PBE gives the (001) surface of B20 RuGe [P213] (4.9 Å film) a surface energy of 1.28 J/m².